| Formula | Symmetry | Theory | Remark | Energy relative to the P3121 order [meV/atom] |
|---|---|---|---|---|
| TaGaO4 | P1 | DFT-PBEsol | doubtful: it includes the strain energy of another functional's geometry | -44.00 |